Calculated properties

According to LDA, a (100) superlattice of rutile TiO2 and ZrO2 (3 and 3 cation planes in turn, stress-free, space group P2, the ideal rutile cell's axes, single domain at 0 K and fixed strain) (remark: the same calculation in r2SCAN+rVV10 missed its lab check; the cell is polar, so this may be a frozen ferroelectric's response; undoped rutile TiO2 comes out much too soft) has a permittivity between fields of ±1 MV/cm (normal to the layers) of 44.1, a polarization induced by 1 MV/cm (normal to the layers) of 3.81 μC/cm² and an energy density stored at 1 MV/cm (normal to the layers) of 1.91 J/cm³.

At the r²SCAN+rVV10 with PBEsol's Born charges and ε∞ level, a coherent rutile TiO₂/SnO₂ multilayer with periodic (001) stacking (5 and 1 cation planes in turn, stress-free, space group Cmcm, the ideal rutile cell's axes a ≤ b, single domain at 0 K and fixed strain) (remark: this method missed its lab check; the rutile cell can't hold a distortion that may lower it; undoped rutile TiO2 comes out much too soft) shows a permittivity between fields of ±1 MV/cm (normal to the layers) of 183, a polarization induced by 1 MV/cm (normal to the layers) of 16.07 μC/cm² and an energy density stored at 1 MV/cm (normal to the layers) of 6.81 J/cm³.

According to PBEsol, TiO₂ (rutile) ((111) film at +3% biaxial strain, space group Cc, the ideal rutile cell's axes a ≤ b, single domain at 0 K and fixed strain) (remark: the same calculation in r2SCAN+rVV10 missed its lab check; functionals disagree on how polar it is; the cell is polar, so this may be a frozen ferroelectric's response; undoped rutile TiO2 comes out much too soft) has a permittivity between fields of ±1 MV/cm (normal to the film) of 225, a polarization induced by 1 MV/cm (normal to the film, in the stiffer sense) of 16.55 μC/cm² and an energy density stored at 1 MV/cm (normal to the film, in the stiffer sense) of 7.55 J/cm³.

According to r²SCAN+rVV10 with PBEsol's Born charges and ε∞, anatase TiO2 with 1 Ga for Ti and 1 P for Ti in 16 formula units (lowest arrangement found, stress-free, space group P1, the ideal anatase cell's axes a ≤ b, single domain at 0 K and fixed strain) (remark: this method missed its lab check; the cell is polar, so this may be a frozen ferroelectric's response) has a permittivity between fields of ±1 MV/cm (along b) of 47.7, a polarization induced by 1 MV/cm (along b, in the stiffer sense) of 4.11 μC/cm², an energy density stored at 1 MV/cm (along b, in the stiffer sense) of 2.04 J/cm³, a polarization induced by 1 MV/cm (along b, in the softer sense) of 4.16 μC/cm² and an energy density stored at 1 MV/cm (along b, in the softer sense) of 2.07 J/cm³.

According to LDA, a coherent rutile TiO₂/GeO₂ multilayer with periodic (001) stacking (cation planes per layer: 5/1, stress-free, SG C2/m, axes: ideal rutile with a ≤ b, single domain, const. strain, T = 0 K) (remark: the same calculation in r2SCAN+rVV10 missed its lab check; undoped rutile TiO2 comes out much too soft) has a permittivity between fields of ±1 MV/cm (normal to the layers) of 129, a polarization induced by 1 MV/cm (normal to the layers) of 11.30 μC/cm² and an energy density stored at 1 MV/cm (normal to the layers) of 5.39 J/cm³.

At the r²SCAN+rVV10 with PBEsol's Born charges and ε∞ level, rutile TiO2 with 2 La for Ti and 1 W for Ti in 8 formula units (lowest arrangement found, stress-free, space group P1, the ideal rutile cell's axes a ≤ b, single domain at 0 K and fixed strain) (remark: this method missed its lab check; the rutile cell is partly reconstructed; undoped rutile TiO2 comes out much too soft) shows a permittivity between fields of ±1 MV/cm (along b) of 30.4, a polarization induced by 1 MV/cm (along b, in the stiffer sense) of 2.60 μC/cm², an energy density stored at 1 MV/cm (along b, in the stiffer sense) of 1.29 J/cm³, a polarization induced by 1 MV/cm (along b, in the softer sense) of 2.60 μC/cm² and an energy density stored at 1 MV/cm (along b, in the softer sense) of 1.30 J/cm³.

According to PBEsol, Ruddlesden-Popper-type Ca₃Zr₂O₇ (stress-free, space group Cmc21, the ideal Ruddlesden-Popper cell's axes a ≤ b, single domain at 0 K and fixed strain) (remark: not checked against measurements) has a permittivity between fields of ±1 MV/cm (along b) of 27.1, a polarization induced by 1 MV/cm (along b, in the stiffer sense) of 2.29 μC/cm², an energy density stored at 1 MV/cm (along b, in the stiffer sense) of 1.14 J/cm³, a polarization induced by 1 MV/cm (along b, in the softer sense) of 2.33 μC/cm² and an energy density stored at 1 MV/cm (along b, in the softer sense) of 1.16 J/cm³.

According to LDA, rutile TiO₂ with 1 Ba_Ti and 1 V_O per 8-f.u. cell (single-domain Cm phase, lowest-energy configuration sampled, clamped at its stress-free lattice, 0 K, parent rutile axes ordered a ≤ b) (remark: the same calculation in r2SCAN+rVV10 missed its lab check; the rutile cell is partly reconstructed; undoped rutile TiO2 comes out much too soft) has a permittivity between fields of ±1 MV/cm (along c) of 26.0, a polarization induced by 1 MV/cm (along c, in the stiffer sense) of 2.21 μC/cm², an energy density stored at 1 MV/cm (along c, in the stiffer sense) of 1.10 J/cm³, a polarization induced by 1 MV/cm (along c, in the softer sense) of 2.22 μC/cm² and an energy density stored at 1 MV/cm (along c, in the softer sense) of 1.11 J/cm³.

At the r²SCAN+rVV10 with PBEsol's Born charges and ε∞ level, perovskite SrSnO3 ((001) film at +3% biaxial strain, space group Pnma, pseudocubic axes a ≤ b, single domain at 0 K and fixed strain) (remark: not checked against measurements) shows a permittivity between fields of ±1 MV/cm (normal to the film) of 15.6, a polarization induced by 1 MV/cm (normal to the film) of 1.29 μC/cm² and an energy density stored at 1 MV/cm (normal to the film) of 0.65 J/cm³.

According to LDA, rutile-phase TiO₂ containing 1 Er and 1 Ta in place of Ti atoms per 8 formula units (single-domain Cm phase, lowest-energy configuration sampled, clamped at its stress-free lattice, 0 K, parent rutile axes ordered a ≤ b) (remark: the same calculation in r2SCAN+rVV10 missed its lab check; the cell is polar, so this may be a frozen ferroelectric's response; undoped rutile TiO2 comes out much too soft) has a permittivity between fields of ±1 MV/cm (along b) of 116, a polarization induced by 1 MV/cm (along b, in the stiffer sense) of 9.72 μC/cm², an energy density stored at 1 MV/cm (along b, in the stiffer sense) of 4.58 J/cm³, a polarization induced by 1 MV/cm (along b, in the softer sense) of 10.65 μC/cm² and an energy density stored at 1 MV/cm (along b, in the softer sense) of 5.27 J/cm³.

According to PBEsol, rutile-phase TiO₂ containing 1 In in place of Ti and 1 Cl in place of O per 8 formula units (single-domain Cm phase, lowest-energy configuration sampled, clamped at its stress-free lattice, 0 K, parent rutile axes ordered a ≤ b) (remark: the same calculation in r2SCAN+rVV10 missed its lab check; seems to include a switch that may be irreversible; the cell is polar, so this may be a frozen ferroelectric's response; undoped rutile TiO2 comes out much too soft) has a permittivity between fields of ±1 MV/cm (along a) of 106, a polarization induced by 1 MV/cm (along a, in the stiffer sense) of 6.47 μC/cm², an energy density stored at 1 MV/cm (along a, in the stiffer sense) of 2.93 J/cm³, a polarization induced by 1 MV/cm (along a, in the softer sense) of 12.04 μC/cm² and an energy density stored at 1 MV/cm (along a, in the softer sense) of 3.07 J/cm³.

According to LDA, the 4-formula-unit SrTiO₃ perovskite supercell with 1 Zr substituted for Ti (film orientation: (001), biaxial strain: -1%, space group: P1, axes: pseudocubic with a ≤ b, single domain, temperature: 0 K, fixed strain) (remark: the same calculation in r2SCAN+rVV10 missed its lab check; for one orientation of the dopants; the cell is polar, so this may be a frozen ferroelectric's response; omits the quantum motion that keeps real SrTiO3 non-polar) has a permittivity between fields of ±1 MV/cm (normal to the film) of 48.2, a polarization induced by 1 MV/cm (normal to the film, in the stiffer sense) of 3.74 μC/cm² and an energy density stored at 1 MV/cm (normal to the film, in the stiffer sense) of 1.83 J/cm³.

At the LDA level, a coherent rutile TiO₂/SiO₂ multilayer with periodic (001) stacking (1 and 3 cation planes in turn, stress-free, space group Cmmm, the ideal rutile cell's axes a ≤ b, single domain at 0 K and fixed strain) (remark: the same calculation in r2SCAN+rVV10 missed its lab check; undoped rutile TiO2 comes out much too soft) shows a permittivity between fields of ±1 MV/cm (normal to the layers) of 16.2, a polarization induced by 1 MV/cm (normal to the layers) of 1.35 μC/cm² and an energy density stored at 1 MV/cm (normal to the layers) of 0.67 J/cm³.

At the LDA level, TiO₂ in the rutile structure with Al on 1 of the Ti sites and H on 1 of the interstitial sites in 8 formula units (RuO₂-clamped (110) epitaxial film, most stable arrangement identified, space group P1, ideal rutile axis convention with a ≤ b, fixed-strain monodomain values at 0 K) (remark: the same calculation in r2SCAN+rVV10 missed its lab check; the cell is polar, so this may be a frozen ferroelectric's response; undoped rutile TiO2 comes out much too soft) shows a permittivity between fields of ±1 MV/cm (normal to the film) of 134, a polarization induced by 1 MV/cm (normal to the film, in the stiffer sense) of 9.05 μC/cm² and an energy density stored at 1 MV/cm (normal to the film, in the stiffer sense) of 4.33 J/cm³.

At the LDA level, rutile TiO2 with 1 Zn for Ti and 1 O vacancy in 16 formula units (lowest arrangement found, stress-free, space group Cm, the ideal rutile cell's axes a ≤ b, single domain at 0 K and fixed strain) (remark: the same calculation in r2SCAN+rVV10 missed its lab check; the cell is polar, so this may be a frozen ferroelectric's response; undoped rutile TiO2 comes out much too soft) shows a permittivity between fields of ±1 MV/cm (along c) of 197, a polarization induced by 1 MV/cm (along c, in the stiffer sense) of 14.09 μC/cm², an energy density stored at 1 MV/cm (along c, in the stiffer sense) of 6.05 J/cm³, a polarization induced by 1 MV/cm (along c, in the softer sense) of 20.55 μC/cm² and an energy density stored at 1 MV/cm (along c, in the softer sense) of 8.50 J/cm³.

At the r²SCAN+rVV10 with PBEsol's Born charges and ε∞ level, the perovskite compound LaAlO₃ ((001) film at +1% biaxial strain, space group Imma, pseudocubic axes a ≤ b, single domain at 0 K and fixed strain) (remark: not checked against measurements) shows a permittivity between fields of ±1 MV/cm (normal to the film) of 24.9, a polarization induced by 1 MV/cm (normal to the film) of 2.11 μC/cm² and an energy density stored at 1 MV/cm (normal to the film) of 1.06 J/cm³.

According to r²SCAN+rVV10 with PBEsol's Born charges and ε∞, perovskite SrTiO3 with 1 Si for Ti in 4 formula units (stress-free, space group P4/m, pseudocubic axes a ≤ b ≤ c, single domain at 0 K and fixed strain) (remark: this method missed its lab check; omits the quantum motion that keeps real SrTiO3 non-polar) has a permittivity between fields of ±1 MV/cm (along b) of 102, a polarization induced by 1 MV/cm (along b) of 8.97 μC/cm² and an energy density stored at 1 MV/cm (along b) of 4.19 J/cm³.

According to LDA, TiO₂ in the rutile structure with Al on 1 of the Ti sites and H on 1 of the interstitial sites in 8 formula units (-2% biaxially strained (110) film, most favorable arrangement found, P1 structure, a ≤ b in the ideal rutile setting, single-domain fixed-strain response at 0 K) (remark: the same calculation in r2SCAN+rVV10 missed its lab check; the cell is polar, so this may be a frozen ferroelectric's response; undoped rutile TiO2 comes out much too soft) has a permittivity between fields of ±1 MV/cm (normal to the film) of 72.7, a polarization induced by 1 MV/cm (normal to the film, in the stiffer sense) of 5.42 μC/cm² and an energy density stored at 1 MV/cm (normal to the film, in the stiffer sense) of 2.61 J/cm³.

According to PBEsol, anatase-phase TiO₂ in which hafnium replaces 6 of the titanium atoms in 8 formula units (one special quasirandom structure, unstressed, C2/m, a ≤ b in the ideal anatase setting, single-domain constant-strain response at 0 K) (remark: the same calculation in r2SCAN+rVV10 missed its lab check) has a permittivity between fields of ±1 MV/cm (along a) of 22.7, a polarization induced by 1 MV/cm (along a) of 1.92 μC/cm² and an energy density stored at 1 MV/cm (along a) of 0.96 J/cm³.

At the LDA level, RP-phase Sr₄Ti₃O₁₀ co-doped with 2 La at the Sr site and 2 Al at the Ti site per 2 f.u. (lowest arrangement found, stress-free, space group P1, the ideal Ruddlesden-Popper cell's axes a ≤ b, single domain at 0 K and fixed strain) (remark: the same calculation in r2SCAN+rVV10 missed its lab check; functionals disagree on whether it's polar; the cell is polar, so this may be a frozen ferroelectric's response; its symmetry isn't settled) shows a permittivity between fields of ±1 MV/cm (along b) of 47.9, a polarization induced by 1 MV/cm (along b, in the stiffer sense) of 4.15 μC/cm², an energy density stored at 1 MV/cm (along b, in the stiffer sense) of 2.05 J/cm³, a polarization induced by 1 MV/cm (along b, in the softer sense) of 4.16 μC/cm² and an energy density stored at 1 MV/cm (along b, in the softer sense) of 2.06 J/cm³.

At the PBEsol level, an anatase TiO₂ supercell of 16 formula units with 1 Ca substituting for Ti and 2 F for O (lowest-energy configuration found, relaxed to zero stress, space group P4̄m2, parent anatase axes with a ≤ b, single domain at 0 K and constant strain) (remark: the same calculation in r2SCAN+rVV10 missed its lab check) shows a permittivity between fields of ±1 MV/cm (along b) of 51.8, a polarization induced by 1 MV/cm (along b) of 4.50 μC/cm² and an energy density stored at 1 MV/cm (along b) of 2.23 J/cm³.

According to r²SCAN+rVV10 with PBEsol's Born charges and ε∞, anatase-structured TiO₂–GeO₂ ordered as a (001) superlattice (1 and 1 cation planes in turn, stress-free, space group I-4m2, the ideal anatase cell's axes a ≤ b, single domain at 0 K and fixed strain) (remark: this method missed its lab check) has a permittivity between fields of ±1 MV/cm (normal to the layers) of 12.9, a polarization induced by 1 MV/cm (normal to the layers) of 1.05 μC/cm² and an energy density stored at 1 MV/cm (normal to the layers) of 0.53 J/cm³.

According to r²SCAN+rVV10 with PBEsol's Born charges and ε∞, a superlattice of alternating (110) layers of rock-salt MgO and BeO (3 and 1 cation planes in turn, stress-free, space group Pm, pseudocubic axes a ≤ b, single domain at 0 K and fixed strain) (remark: not checked against measurements; r2SCAN+rVV10 misses the rise in permittivity seen in real (Be,Mg)O films) has a permittivity between fields of ±1 MV/cm (normal to the layers) of 8.09, a polarization induced by 1 MV/cm (normal to the layers) of 0.63 μC/cm² and an energy density stored at 1 MV/cm (normal to the layers) of 0.31 J/cm³.

According to PBEsol, rutile TiO2 with 1 Mg for Ti and 1 O vacancy in 8 formula units (lowest arrangement found, (101) film clamped to the lattice of SnO2, space group P1, the ideal rutile cell's axes, single domain at 0 K and fixed strain) (remark: the same calculation in r2SCAN+rVV10 missed its lab check; for one orientation of the dopants; the cell is polar, so this may be a frozen ferroelectric's response; undoped rutile TiO2 comes out much too soft) has a permittivity between fields of ±1 MV/cm (normal to the film) of 97.8, a polarization induced by 1 MV/cm (normal to the film, in the stiffer sense) of 7.57 μC/cm² and an energy density stored at 1 MV/cm (normal to the film, in the stiffer sense) of 3.52 J/cm³.